DFT results

- a-HfO2 with an OH site density of 6.7 sites/nm², reaction [C3H7O]* + Hf(NMe2)4 → NMe2* + [C3H7O]Hf(NMe2)3 (Hf(NMe2)4 = tetrakis(dimethylamido)hafnium) at a full inhibitor layer of isopropanol (bound by iPrOH + OH* → C3H7O* + H2O; 5.0 per nm²), less one molecule per cell,, at a gas pressure of 10 Pa, in a 1.19 nm² simulation cell: transition-state theory on rev-vdW-DF2//r²SCAN+rVV10 (remark: not checked against measurements; an unconfirmed saddle; one patch of a glass that a learned potential made; with estimated vibrations) decadic logarithm of the rate coefficient in s⁻¹ for reaction out of the adsorbed state at 250 °C -22.6
- amorphous SiO2 with 4.1 OH per nm², reaction O-H* + Ru(EtCp)2 → O-Ru(EtCp)* + EtCpH (Ru(EtCp)2 = bis(ethylcyclopentadienyl)ruthenium) at a full inhibitor layer of (dimethylamino)dimethyl(octyl)silane (bound by SiMe2(nOct)(NMe2) + H* → SiC10H23* + C2H7N; 2.8 per nm²), less one molecule per cell,, 1.45 nm² cell, gas at 10 Pa: transition-state theory on r²SCAN+rVV10 (remark: not checked against measurements; an unconfirmed saddle; one patch of a glass that a learned potential made; the reference layer relaxed to a lower form; the separated products may be too high; the slab has a lower form; with estimated vibrations) log10 of the site-normalised net rate (s⁻¹) at 150 °C, parallel reactions not considered -19.5, log10 of the site-normalised net rate (s⁻¹) at 250 °C, parallel reactions not considered -16.2, log10 of the site-normalised net rate (s⁻¹) at 350 °C, parallel reactions not considered -14.1
- TiN(111), with a full layer of O in the places of the next N, and H on one O in three, carrying the product of O-H* + Ru(EtCp)2 → O-Ru(EtCp)* + EtCpH, H2 adsorbed, in-plane cell area 0.93 nm²: RPBE//r²SCAN+rVV10 (remark: not checked against measurements; the precursor's own reaction is doubtful; the reference surface relaxed to a lower form) adsorption energy of the intact molecule, negative when bound 0.00 eV
- bare W(110), reaction [C4H9S]* + MoO2Br2 → Br* + [C4H9S]MoO2Br at a full inhibitor layer of butanethiol (bound by BuSH → C4H9S* + ½ H2; 6.1 per nm²), 1.48 nm² cell: r²SCAN+rVV10 (remark: not checked against measurements; from a constrained structure, not a true saddle; the top may be a constrained point on the way into the layer) saddle-point energy relative to the isolated reactants 1.99 eV